At the r2SCAN+U level, triclinic CaY₂MoO₆ (space group P1) shows a Bader partial charge averaged over Ca sites of 1.57 e, a Bader partial charge averaged over Y sites of 2.22 e, a Bader partial charge averaged over Mo sites of 2.31 e and a Bader partial charge averaged over O sites of -1.39 e.
At the r²SCAN level, monoclinic Nb₂Mn₃Pt₄ (space group C2/m) shows a Bader partial charge averaged over Nb sites of 1.23 e, a Bader partial charge averaged over Mn sites of 0.65 e and a Bader partial charge averaged over Pt sites of -1.11 e.
According to r²SCAN, tetragonal Sr₅AgZn₂ (space group I4/mcm) has a Bader partial charge averaged over Sr sites of 1.12 e, a Bader partial charge averaged over Ag sites of -2.26 e and a Bader partial charge averaged over Zn sites of -1.60 e.
At the r²SCAN level, monoclinic BaPt₂Ge₂ (space group C2/m) shows a Bader partial charge averaged over Ba sites of 1.37 e, a Bader partial charge averaged over Pt sites of -0.87 e and a Bader partial charge averaged over Ge sites of 0.18 e.
At the r²SCAN level, orthorhombic ordered Ba₀.₅Ca₀.₅Ga₂ (space group Imm2) shows a Bader partial charge averaged over Ba sites of 1.10 e, a Bader partial charge averaged over Ca sites of 1.34 e and a Bader partial charge averaged over Ga sites of -0.61 e.
According to r²SCAN, LaScAu4Zn2 (space group R-3m) has a Bader partial charge averaged over La sites of 1.67 e, a Bader partial charge averaged over Sc sites of 1.67 e, a Bader partial charge averaged over Au sites of -1.02 e and a Bader partial charge averaged over Zn sites of 0.38 e.
At the r²SCAN level, orthorhombic Ca₃Cu₂Zn₉ (space group Immm) shows a Bader partial charge averaged over Ca sites of 1.36 e, a Bader partial charge averaged over Cu sites of -0.40 e and a Bader partial charge averaged over Zn sites of -0.37 e.
According to r2SCAN+rVV10, cubic H (space group Pa3̄) has a Bader partial charge averaged over H sites of 0.00 e.
At the r2SCAN+rVV10 level, orthorhombic Ba₃GeAs₄ (space group Pnma) shows a Bader partial charge averaged over Ba sites of 1.31 e, a Bader partial charge averaged over Ge sites of 0.35 e and a Bader partial charge averaged over As sites of -1.07 e.
At the r²SCAN level, tetragonal Sc₂CoAg (space group P4/mmm) shows a Bader partial charge averaged over Sc sites of 1.46 e, a Bader partial charge averaged over Co sites of -1.66 e and a Bader partial charge averaged over Ag sites of -1.27 e.
According to r²SCAN, monoclinic Ni₃PdGe₄ (space group Pm) has a Bader partial charge averaged over Ni sites of -0.13 e, a Bader partial charge averaged over Pd sites of -0.43 e and a Bader partial charge averaged over Ge sites of 0.21 e.
According to r2SCAN+U, cubic Cs₂AgCeBr₆ (space group Fm3̄m) has a Bader partial charge averaged over Cs sites of 0.89 e, a Bader partial charge averaged over Ag sites of 0.57 e, a Bader partial charge averaged over Ce sites of 1.95 e and a Bader partial charge averaged over Br sites of -0.71 e.
According to r2SCAN+rVV10, monoclinic C₄H₁₁N₂O₆P (space group P2₁) has a Bader partial charge averaged over C sites of 0.98 e, a Bader partial charge averaged over H sites of 0.29 e, a Bader partial charge averaged over P sites of 3.67 e, a Bader partial charge averaged over O sites of -1.38 e and a Bader partial charge averaged over N sites of -1.26 e.
At the r²SCAN level, NbRuAs (space group P-62m) shows a Bader partial charge averaged over Nb sites of 1.24 e, a Bader partial charge averaged over Ru sites of -0.46 e and a Bader partial charge averaged over As sites of -0.78 e.
According to r²SCAN, BaZnGa (space group P-1) has a Bader partial charge averaged over Ba sites of 1.21 e, a Bader partial charge averaged over Zn sites of -0.51 e and a Bader partial charge averaged over Ga sites of -0.70 e.
According to r²SCAN, Y4AsSe3 (space group Cmmm) has a Bader partial charge averaged over Y sites of 1.73 e, a Bader partial charge averaged over As sites of -2.08 e and a Bader partial charge averaged over Se sites of -1.61 e.
At the r²SCAN level, MgPt2Ag (space group I4/mmm) shows a Bader partial charge averaged over Mg sites of 1.64 e, a Bader partial charge averaged over Pt sites of -0.81 e and a Bader partial charge averaged over Ag sites of -0.02 e.
At the r²SCAN level, Cs2LiYF6 (space group Fm-3m) shows a Bader partial charge averaged over Cs sites of 0.91 e, a Bader partial charge averaged over Li sites of 0.94 e, a Bader partial charge averaged over Y sites of 2.35 e and a Bader partial charge averaged over F sites of -0.85 e.
At the r²SCAN level, orthorhombic LaAl₂CmO₆ (space group Imm2) shows a Bader partial charge averaged over La sites of 2.14 e, a Bader partial charge averaged over Al sites of 2.59 e, an average QTAIM charge on Cm of 2.12 e and a Bader partial charge averaged over O sites of -1.58 e.
At the r²SCAN level, orthorhombic Ca₂Ag₅ (space group Ibam) shows a Bader partial charge averaged over Ca sites of 1.38 e and a Bader partial charge averaged over Ag sites of -0.55 e.
At the r2SCAN+rVV10 level, rhombohedral RaThAs₂ (space group R3̄m) shows a Bader partial charge averaged over Ra sites of 1.35 e, a Bader partial charge averaged over Th sites of 2.03 e and a Bader partial charge averaged over As sites of -1.69 e.
According to r²SCAN, hexagonal CrNiAs (space group P6̄2m) has a Bader partial charge averaged over Cr sites of 0.96 e, a Bader partial charge averaged over Ni sites of -0.09 e and a Bader partial charge averaged over As sites of -0.87 e.
At the r²SCAN level, triclinic Rh₃BSb (space group P1̄) shows a Bader partial charge averaged over Rh sites of -0.24 e, a Bader partial charge averaged over B sites of 0.09 e and a Bader partial charge averaged over Sb sites of 0.61 e.
According to r2SCAN+rVV10, EuMg2Bi2 (space group P-3m1) has a Bader partial charge averaged over Eu sites of 1.32 e, a Bader partial charge averaged over Mg sites of 1.52 e and a Bader partial charge averaged over Bi sites of -2.18 e.